Within OFR2, Hf₂ZrTiN₂ (Amm2) is found to have an average DOS within approximately ±0.2 eV of the Fermi level of 0.431 states/eV per atom.
Sc₂AlN (P6₃/mmc) was studied in DFT-PBEsol (remark: without LO-TO splitting), where its ω_max(Γ) equals 478 1/cm.
Within DFT (LDA), TaCoRh (C2/m) is found to have an E_form of -0.41 eV atom⁻¹.
Within DFT-r2SCAN, AlBN₂ (P4̄m2) (at 5 GPa) is found to have a relative change in volume ΔV/V0 of -1.742 %.